Computed values

Calculations on gaseous MnI(CO) (name: carbonyliodomanganese) with ωB97M-V//ωB97X-D3(BJ) (remark: not checked against measurements; spin-contaminated; probably a little low, as the bonds to iodine come out too short) yield an anion vertical detachment energy of 1.56 eV.

Calculations on the aqueous cleavage of the Si-O bond of Si((CH2)3NH2)(OH)2-OSiH3 (a cluster model of a low-k film or a silane's monolayer) by OH⁻ (associative pathway, 3 additional explicit waters, etchant concentration 1 mol/L) with ωB97M-V/SMD//B3LYP-D4 (remark: this method missed its lab check) yield a Gibbs energy of the reactant complex relative to the separated reactants (25 °C) of -5.9 kJ/mol, a Gibbs energy of the first transition state relative to the separated reactants (Si-O forms, 25 °C) of 53.2 kJ/mol, a Gibbs energy of the intermediate relative to the separated reactants (adduct, 25 °C) of 31.1 kJ/mol, a Gibbs energy of the second transition state relative to the separated reactants (Si-O breaks, 25 °C) of 49.0 kJ/mol and a Gibbs energy of the product complex relative to the separated reactants (25 °C) of -0.9 kJ/mol.

Calculations on gaseous BMeI (name: iodo(methyl)boron) with binary-encounter-Bethe (BEB) theory on Hartree-Fock orbitals with an ωB97M-V threshold (remark: not checked against measurements) yield a total electron-impact ionization cross section at 8 eV of 0.0651 Å², a total electron-impact ionization cross section at 10 eV of 0.397 Å², a total electron-impact ionization cross section at 12 eV of 1.20 Å², a total electron-impact ionization cross section at 15 eV of 2.71 Å², a total electron-impact ionization cross section at 20 eV of 5.19 Å² and a total electron-impact ionization cross section at 30 eV of 8.20 Å².

Calculations on migration of the Sc_Al–V_Al pair in wurtzite AlN (path: the lowest for long-range travel within one plane, charge -3) with GGA-PBEsol (remark: not checked against measurements) yield a migration barrier of 2.30 eV.

Calculations on the (N_O–V_Ga) defect complex in β-Ga2O3 (charge +3, spin 1/2, on the Ga site with 4 O at a mean 1.84 Å and the O site with 3 Ga at a mean 1.91 Å, about Cs symmetry, nucleus: O with 1 N at 1.33 Å and 1 Ga at 1.98 Å, 1.33 Å from the atom with the most spin, mean of 2 alike) with HSE yield a principal ¹⁷O hyperfine value (smallest in size) of 1.35 MHz, a principal ¹⁷O hyperfine value (middle in size) of 5.66 MHz, a principal ¹⁷O hyperfine value (largest in size) of -86.9 MHz and a core-polarization part of the isotropic ¹⁷O hyperfine coupling of 22.3 MHz.

Calculations on a metal with a share of the trapped electrons at an O vacancy holding one H (charge -1; with two electrons trapped on metals) in InGaZnO4 in a low-density amorphous state at 5.24 g/cm³ with LAK ΔSCF on r2SCAN geometries (remark: not checked against measurements; a learned potential made the glass; some sites may ionize in a larger cell; most sites are probably less stable than at charge +1) yield a scatter (1σ) of the core-level Ga 2p binding-energy shift (over 7 sites where that is Ga) of 0.27 eV and a scatter (1σ) of the core-level Zn 2p binding-energy shift (over 8 sites where that is Zn) of 0.34 eV.

Calculations on MoCl5 adsorbed on a full inhibitor layer of acetylacetone (enol) (bound by Hacac → C5H7O2* + ½ H2; 2.5 per nm²), less one molecule per cell, on Ru (0001), bare (1.57 nm² supercell) with transition-state theory on optB88-vdW//r2SCAN+rVV10 (remark: not checked against measurements; with estimated vibrations) yield a Arrhenius activation energy of molecular desorption (400 °C) of 2.67 eV, a log10 of the rate constant of molecular desorption in s⁻¹ (250 °C) of -7.1, a log10 of the rate constant of molecular desorption in s⁻¹ (400 °C) of -1.4 and a log10 of the rate constant of molecular desorption in s⁻¹ (550 °C) of 2.3.

With r2SCAN-D4//ωB97X-D3(BJ), we obtain for gaseous Ti(OMe)3(SMe) (name: (methanethiolato)trimethoxotitanium) (remark: not checked against measurements) a vertical ionization energy of 8.05 eV, an adiabatic ionization energy of 7.65 eV, an adiabatic electron affinity of 0.58 eV and an anion vertical detachment energy of 1.12 eV.

With harmonic transition-state theory on RPBE//rev-vdW-DF2, we obtain for the reaction Ru(acac)2* + H* → Ru(acac)* + Hacac* on Al-terminated RuAl(100) (Hacac: acetylacetone (enol), acac: acetylacetonate) (remark: only an estimate, as no saddle converged) a log10 of the forward rate constant in s⁻¹ (200 °C, per site at unit coverages) of -11.3, a log10 of the forward rate constant in s⁻¹ (300 °C, per site at unit coverages) of -7.0, a log10 of the forward rate constant in s⁻¹ (400 °C, per site at unit coverages) of -4.1 and a log10 of the backward rate constant in s⁻¹ (300 °C, per site at unit coverages) of -3.7.

With LAK with a full core hole on r2SCAN geometries, we obtain for an O atom (neighbours In at 2.18 Å (which has 7 O), In at 2.18 Å (6 O), In at 2.26 Å (5 O), In at 2.28 Å (6 O)) in amorphous In2O3 (defect-free, quenched sample 2, 1 eV broadening, energy scale calibrated to ZnO's measured peak) (remark: such values missed their lab check; a learned potential made the glass) an onset of the O K-edge absorption (where the cross-section reaches 0.25 Mb) of 531.49 eV, a centroid of the O K-edge absorption (over 528 to 548 eV) of 538.17 eV, a peak energy of the O K-edge absorption (1st of 2 peaks) of 533.1 eV and a peak energy of the O K-edge absorption (2nd of 2 peaks) of 536.8 eV.

With BEEF-vdW on rescaled rev-vdW-DF2 geometries, we obtain for Ga in place of one Si atom 1.4 Å below the Si-terminated MnP-type RhSi(011) surface (axes b < a < c) (remark: the same calculation in rev-vdW-DF2 missed its lab check on pure metals) a substitution energy (Ga taken from gaseous GaH3 minus 3/2 H2, Si returned to solid Si) of -0.61 eV and a segregation energy (from the like site 4.2 Å deep, negative if this site is favored) of 0.06 eV.

Calculations on the reaction [C2H6N]* + Ru(C6H6)(chd) → [C2H6N]Ru(C6H6)* + chd (Ru(C6H6)(chd) = (benzene)(1,3-cyclohexadiene)ruthenium) at a full inhibitor layer of bis(dimethylamino)dimethylsilane (bound by SiMe2(NMe2)2 → SiC4H12N* + C2H6N*; 1.1 per nm²) on bare TiN(100) slab (1.78 nm² supercell) with optB88-vdW//r2SCAN+rVV10 (remark: not checked against measurements; from a constrained structure, not a true saddle; its electronic state is in doubt; the true top may be higher) yield an activation barrier (from the adsorbed state) of 2.60 eV.

With RPBE-D3//r2SCAN+rVV10, we obtain for CO2 adsorbate on non-crystalline Al2O3 with an areal density of 7.2 OH groups per nm² (coverage 0.90 per nm², reacted: CHO3 (with OH from the surface, on Al)) (remark: not checked against measurements; one small patch, and a learned potential made the glass; the surface is metastable, as it has a lower form; other products may be lower) a reactive adsorption energy from the gas (negative if exothermic) of -0.40 eV.

With r²SCAN, we obtain for Al_Ga defect near the interface between amorphous HfO2 and the amorphous InGa3Zn2O8 beneath it (3.0 Å into the a-InGa3Zn2O8 from interface 1) (remark: one site in one model; shallow levels aren't counted) a stable charge across the gap of amorphous InGa3Zn2O8 of 0.00 e.

With binary-encounter-Bethe (BEB) theory on Hartree-Fock orbitals with an ωB97M-V threshold, we obtain for gaseous SiMe2(OMe) (name: methoxodimethylsilicon) (remark: not checked against measurements) a peak total electron-impact ionization cross section of 13.3 Å² and an electron energy at the peak of the ionization cross section of 74 eV.

Calculations on Ru_Cu in CuAl (C2/m) (Cu site, Wyckoff position 4i, nearest neighbor Al at 2.49 Å, β = 125°) with RPBE + defect scattering theory (remark: not checked against measurements) yield a residual resistivity in the dilute limit (averaged over directions) of 11.7 μΩ cm per at.%.

Calculations on the aqueous cleavage of the Si-O bond of Si(OH)-O at a corner of the cage Si4O6, whose other corners bear H (a cluster model of SiO2) by HF2⁻ (3 further explicit waters, etchant at 1 mol/L, associative path) with ωB97M-V/SMD//B3LYP-D4 (remark: this method missed its lab check) yield a Gibbs energy barrier at 25 °C (largest rise from the reactants or any minimum reached first) of 29.0 kJ/mol, a log10 of the Eyring rate per bond in s⁻¹ (25 °C, 1 mol/L of etchant) of 7.7 and a log10 of the second-order Eyring rate constant per bond in L mol⁻¹ s⁻¹ (25 °C, dilute limit) of 7.7.

With PBE0-D3(BJ)//ωB97X-D3(BJ), we obtain for the protonolysis reaction TaCl5 + (CH3)3CNH2 → Ta((CH3)3CNH)Cl4 + HCl in the gas phase (remark: the same calculation in ωB97M-V missed its lab check on transition metals' reaction enthalpies) a reaction enthalpy at 298 K of 16.2 kJ/mol.

Calculations on an O atom (bonded to 1 In, 1 Ga and 1 Zn at 1.82 to 2.10 Å) in amorphous multicomponent oxide with In, Ga and Zn cations in a mole ratio of 2:1:1 (pristine structure from quench run 5) with r2SCAN with semicore states (remark: such values missed their lab check; a learned potential made the glass) yield a quadrupole coupling C_Q of ¹⁷O of 3.67 MHz.

Calculations on Na_Si in 3C-SiC (1×10^20 uncharged defects per cm³, each with 3 unpaired electrons) with HSE06 (partly with r2SCAN force constants) + T-matrix and Boltzmann transport (remark: the same calculation in r2SCAN missed its lab check; leaves out scattering by the defect's spin or reorientation; may not be converged in the phonon mesh; the change in the bonds probably reaches beyond the atoms calculated; from a small supercell, whose images affect the defect strongly) yield a lattice thermal conductivity at 200 K of 316 W/(m K), a lattice thermal conductivity at 400 K of 177 W/(m K) and a lattice thermal conductivity at 600 K of 128 W/(m K).

Calculations on diffusion of the Al self-interstitial along the coincidence interface of RuAl(110) with Ta-terminated WC-type TaN(0001) (matched at 6:10 surface cells, rotated by 24.7°, TaN strained by 1.6% and -0.5%) with RPBE (remark: the same calculation in r2SCAN missed its lab check; an idealized interface; the defect's lowest form includes an antisite, and might come apart) yield a segregation energy from the same defect in bulk RuAl (negative if bound) of -1.48 eV.

With DD-r2SCAN, we obtain for N on Si's site in beta-Si3N4 (P63/m) (net spin 1 μB at charge +2 and 0 μB at charge +1) (remark: a lower electronic state was found; one vibration describes it poorly; such values missed their lab check) an effective phonon energy (charge +2, along the +2/+1 configuration coordinate) of 48 meV, a Huang Rhys factor (charge +1, from the geometry of charge +2) of 20, an effective phonon energy (charge +1, along the +2/+1 configuration coordinate) of 63 meV and an emission width at 0 K (electron capture at charge +2) of 0.41 eV.

Calculations on the reaction Ru(EtCp)2 → C14H17Ru* + H* (by C-H scission; Ru(EtCp)2 = bis(ethylcyclopentadienyl)ruthenium) at a full inhibitor layer of aniline (bound by aniline + OH* → C6H6N* + H2O; 3.6 per nm²) on wurtzite CoO(0001) with 5.7 bridging OH per nm² (a model of cobalt's native oxide) (1.40 nm² cell) with HSE06-D3(BJ)//r2SCAN+rVV10 (remark: not checked against measurements; other bonds change too) yield a reaction energy (from the separated reactants to the adsorbed products) of 0.46 eV.

With rev-vdW-DF2, we obtain for an ordered monolayer of the phosphonic acid C11H25O4P (R-PO(OH)2 → RPO3H* + H*, R = 11-hydroxyundecyl, H* on a surface anion) on pristine m-WO3(001) (1.84 molecules/nm², 1 per cell) (remark: this kind of calculation missed its lab check; protons moved, so the layer isn't quite the equation's product) a monolayer thickness (from the uncoated surface's top atom to the molecules', not counting H) of 6.3 Å.

With r2SCAN-D4//ωB97X-D3(BJ), we obtain for the pre-reaction complex for the gas-phase reaction MoOCl4 + Si(OH)(CH3)(OSiH3)2 → MoO(OSi(CH3)(OSiH3)2)Cl3 + HCl (singlet; second reactant: a molecular model of a silanol beside a methyl; surface modeled: a low-k organosilicate) (remark: not checked against measurements) an enthalpy at 298 K relative to the separated reactants of -62.5 kJ/mol.

Calculations on the Σ17 (223)[1-10] symmetric tilt boundary of a rock-salt TaC bicrystal with r²SCAN (remark: not checked against measurements) yield a work of separation of 4.74 J/m².

With LAK ΔSCF on r2SCAN geometries, we obtain for a metal with a share of the trapped electrons at an O vacancy (charge 0) in amorphous In-Ga oxide (In:Ga = 1:1) (remark: not checked against measurements; a learned potential made the glass; some sites may ionize in a larger cell; some sites aren't minima in HSE06; some sites include a lasting rearrangement of the glass) a core-level Ga 2p binding-energy shift (relative to its element's mean in the defect-free film, mean over 14 sites where that is Ga) of -0.48 eV, a core-level Ga 2p binding-energy shift (relative to its element's mean in the defect-free film, lowest of 14 sites where that is Ga) of -1.10 eV, a core-level Ga 2p binding-energy shift (relative to its element's mean in the defect-free film, highest of 14 sites where that is Ga) of -0.15 eV, a scatter (1σ) of the core-level Ga 2p binding-energy shift (over 14 sites where that is Ga) of 0.27 eV, a core-level Ga 2p binding-energy shift (relative to its element's mean in the defect-free film, mean over the 11 sites where it's bonded to 3 O) of -0.45 eV and a core-level Ga 2p binding-energy shift (relative to its element's mean in the defect-free film, mean over the 3 sites where it's bonded to 4 O) of -0.57 eV.

With LAK on r2SCAN geometries, we obtain for an O atom (bonded to 1 Ga and 2 Zn at 1.79 to 1.96 Å) in amorphous gallium zinc oxide with an atomic Ga:Zn ratio of 1:5 (pristine structure from quench run 2) (remark: such values missed their lab check; a learned potential made the glass) a quadrupole coupling C_Q of ¹⁷O of -4.30 MHz.

Calculations on an isolated pair of neutral In and Re atoms (lowest electronic state found, spin-unrestricted) with scalar-relativistic CCSD(T) (remark: unlike r2SCAN's) yield a net number of unpaired spins (1.2 Å apart) of 0.00 and a net number of unpaired spins (1.4 Å apart) of 0.00.

With r2SCAN on r2SCAN+rVV10 geometries, we obtain for intact adsorbed tBuCOOH on hydroxylated m-HfO2(-111) with terminal and bridging OH coverages of 2.3 and 2.3 nm⁻² (coverage = 0.76/nm2) (remark: at best metastable, as a reacted form is lower) a shift of the vacuum level by the adsorbate (relative to the adsorbate-free surface) of -0.40 eV.

Calculations on Ni on Au's site at the coherent twin boundary on (111) in Au (Fm-3m) with r²SCAN yield a magnetic moment of Ni (on the site nearest the fault plane) of 0.36 μB and a magnetic moment of Ni (far from the fault) of 0.35 μB.

Calculations on a free-standing (011) film of 8 cation layers cut from polar orthorhombic (Pca21) Hf0.5Zr0.5O2 (polar axis c, Hf and Zr in alternate planes, with 1 × (O replaced by 2 Cl) on each face per 37 Å² cell, faces named by its polarization as cut) with r2SCAN+rVV10 (remark: not checked against measurements) yield an energy of the crystal that it was cut from relative to the bulk monoclinic (P21/c) phase of 38.7 meV per cation.